{"formula": "freestanding (-111)-oriented monoclinic ZrO2 (P21/c) thin film with a thickness of 6 cation layers", "case": "adsorbate-free, 2 Sc substituted for Zr and 1 O removed per 44 Å² cell, Sc one cation layer below the outermost", "xc": "one-shot HSE06 on r²SCAN+rVV10 orbitals and geometries", "remark": "not checked against measurements; includes a move of the O vacancy to the surface; the k-mesh can miss a band edge", "IE (dopant-side face) [eV]": 6.96, "ionization energy I of the face farther from the dopants [eV]": 7.59, "dopant-side electron affinity [eV]": 1.83, "electron affinity Eea of the film face away from the dopants [eV]": 2.46, "calculated Eg (counting any surface states) [eV]": 5.13}